First-principles data

Within PBEsol, Ru2AlGa (space group P4/mmm) is found to have a N(E) within ~0.2 eV of E_F of 0.815 states/eV per atom, an average electron speed at the Fermi level of 4.772 10⁵ m/s, a Voigt–Reuss–Hill shear modulus of 111.1 GPa, a polycrystalline Young's modulus (Hill) of 286.2 GPa, a C11 of 388.3 GPa and a C12 of 119.7 GPa.
BeCd4Te5 (space group Imm2) was studied in GW (G0W0 from r2SCAN), where its calculated E_g equals 2.0 eV.
Sn2Pb2STe2Se (space group Pm) was studied in rev-vdW-DF2, where its ΔE_f equals -0.4 eV/atom.
Within SOGGA11-X, AgYO2 (space group P6_3/mmc) (pressurized to 12 GPa) is found to have a calculated smallest direct gap of 6.349 eV.